{"compound": "unsupported (001) nanosheet comprising 6 cationic layers of orthorhombic Pca21-ZrO2", "system": "polar c axis, 1 HF adsorbed on each surface per 27 Å² cell, surfaces labeled by the as-cut polarization", "method": "r²SCAN on r²SCAN+rVV10 geometries", "remark": "not checked against measurements; the film left that phase as it relaxed, and what it became depends on the search", "surface excess energy per unit area relative to the parent crystal and gaseous HF at 0 K, averaged over both sides [J m-2]": 0.022, "E_form from bulk monoclinic P21/c and free molecular HF at 0 K [meV per cation]": 56.1}
{"compound": "freestanding HfO2 membrane with (001) faces and 8 cation layers, derived from the tetragonal P42/nmc polymorph", "system": "planes indexed in a 3.6 Å × 3.6 Å × 5.2 Å cell, no surface passivation, after in-plane cell relaxation, using pre-relaxation areas", "method": "one-shot HSE06 on r²SCAN+rVV10 orbitals and geometries", "remark": "not checked against measurements; the film left that phase as it relaxed, and what it became depends on the search", "slab energy in excess of the bulk crystal divided by the total area of both surfaces [J m-2]": 0.769, "E_rel (reference: bulk monoclinic P21/c) [meV per cation]": 308.0}